First-principles data

Crystal; Space group; System; Theory; Remark; Result; measured
ZrTiSi2; P21/m; (100) surface, 15.4 Å film; r2SCAN; -; mean density of states in a window of roughly ±0.2 eV centred on E_F 0.458 states/eV per atom; -
trigonal CoAl2; P-3m1, #164; -; PBE; -; "mean density of states in a window of roughly ±0.4 eV centred on E_F 0.728 states/eV per atom; spin polarization around the Fermi energy -41.51 %; largest on-site spin moment 1.433 Bohr magnetons"; -
rhombohedral LiScTe2; R3m, #160; (11-20) facet, 9.2 Å thick film; PBEsol; -; CBM depth below vacuum 4.0 eV; -
GaAl2N3; P3m1; Sn substituting for Al (site 2 of 2), 1 in 8; PBE; doubtful: it includes the strain energy of another functional's geometry; substitution energy E_sub 4.8 eV; -
RuO2; P42/mnm; N substituting for O, 1 in 16; MACE-MPA-0 (machine-learned potential); -; substitution energy E_sub 2.7 eV; -
WMoS3Se; P3m1; neutral O interstitial, 24-atom cell, from the pure elements; PBE; doubtful: it includes the strain energy of another functional's geometry; defect formation energy 2.0 eV; -
CoFe; -; thin film exposing the (110) face, ≈8 Å thick, Fe → Al substitution at the outermost Fe sites; PBEsol; -; net magnetic moment μ 1.2 μB per atom; -
orthorhombic platinum monosilicide; Pnma, #62; (001) facet, 5.9 Å thick film; PBEsol; -; surface energy γ 1.7 J/m2; -
cubic Si5Ge3; P-43m, #215; -; GFN1-xTB (tight binding); -; volume per atom 23 Å3/atom; -
rhombohedral Sb2SeTe2; R3m, #160; two-dimensional (2D) nanosheet, 1L nanosheet; PBE+D3(BJ); doubtful; CBM depth below vacuum 4.6 eV; -
monoclinic RuNiSi; Pm, #6; Al_Ni defect (site 4 of 4), site fraction 1/8; SevenNet-l3i5 (machine-learned potential); -; substitution energy E_sub -0.4 eV; -
baddeleyite-type NbNO; P21/c; (010) surface, 7.5 Å film; vdW-DF-cx; -; IP 3.1 eV; -
tetragonal InGa2Sb3; I-4m2, #119; (100) facet, 8.9 Å thick film; r2SCAN; -; CBM depth below vacuum 4.0 eV; -
rhombohedral Al2PAs; R3m, #160; -; PBE; -; calculated E_g^dir 2.225 eV; -
tetragonal CSi7; P-4m2, #115; -; LAK; -; mean density of states in a window of roughly ±0.4 eV centred on E_F 0.023 states/eV per atom; -
monoclinic Ga4Al2As5N; Pm, #6; neutral Va_As defect (site 2 of 5), 24-atom simulation cell; r2SCAN; -; "mean outward relaxation of the nearest neighbours around the defect -0.160 Å; largest host-atom relaxation distance 0.542 Å"; -
monoclinic HfPt2Se3S2Te; Cm, #8; -; r²SCAN+D3(BJ); -; "calculated density 8.086 g/cm3; average nearest-neighbor distance ⟨d_NN⟩ 2.495 Å; a 18.55 Å; lattice constant b 3.692 Å; c 5.992 Å; β (conventional cell) 93.19 deg"; -
tetragonal bismuth orthoarsenate; I4_1/a, #88; (001) facet, 11.6 Å thick film; SevenNet-0 (machine-learned potential); -; surface energy γ 0.4 J/m2; -
tetragonal BaSrZr2O6; I-42m, #121; -; SevenNet-0 (machine-learned potential); without LO-TO splitting; maximum zone-center phonon frequency (no LO-TO splitting) 768 cm-1; -
cubic cadmium(II) selenide; F-43m, #216; (110) facet, 11.0 Å thick film; PBE; -; IP 5.7 eV; CdSe (phase not stated): ionisation energy = 6.62 eV (single crystal, (110) face, 1x1 surface)
tetragonal InAlSb2; I-42d, #122; (110) facet, 4.5 Å thick film; HSE06@PBE; -; CBM depth below vacuum 3.5 eV; -
ZrSn3O8; Immm; -; r2SCAN; -; "a 6.447 Å; lattice constant b 6.771 Å; c 6.802 Å"; -
L12 Fe3Pt; Pm-3m, #221; (111) facet, 8.6 Å thick film; revPBE; -; net magnetic moment μ 2.2 μB per atom; -
wurtzite zinc monosulfide; -; -; HSE06@PBE; -; "calculated widest band gap in the vicinity of the Fermi level 3.477 eV; calculated gap between the highest occupied and lowest unoccupied levels 3.477 eV"; band gap = 3.91 eV (2H, 2 K, gap at Gamma)
tetragonal Fe5Co2Pt2Ni; P4/mmm, #123; Ag_Fe defect (next to 4 Fe, 4 Ni and 4 Pt), 10% Ag doping; PBEsol; -; "a 2.698 Å; c 16.75 Å; average distance from the dopant site to its 12 nearest neighbors 2.677 Å; ΔV_atom/V_atom 2.161 %"; -
SiGe7; Pmm2; neutral Ge vacancy (site 5 of 5), 32-atom cell, Si-rich; PBE; -; defect formation energy 3.0 eV; -
Cd3SSe2; Imm2; (010) surface, 12.7 Å film; HSE06@PBE; -; IP 6.3 eV; -
cubic Ti6Ir7Al16; Fm-3m, #225; neutral Ti_Al defect (13-fold site), 29-atom supercell, referenced to the pure elements; PET-OMat-S (machine-learned potential); -; defect formation energy -0.1 eV; -
trigonal MgZnO2; P3m1, #156; (11-20) facet, 9.8 Å thick film; PBEsol; -; surface energy γ 1.2 J/m2; -
tetragonal tin monophosphide; -; -; PET-MAD-S 1.6 (machine-learned potential); -; volume per atom 22 Å3/atom; -
trigonal CdHgS2; P3m1, #156; (11-20) facet, 4.2 Å thick film; HSE06@PBE; -; CBM depth below vacuum 3.9 eV; -
TaSn2S5Se; -; two-dimensional (2D) nanosheet; PBEsol; -; "a 6.387 Å; lattice constant b 11.00 Å; average nearest-neighbor distance ⟨d_NN⟩ 2.483 Å; thickness excluding van der Waals radii 3.012 Å; average nearest-neighbor distance around Se (CN = 3) 2.685 Å"; -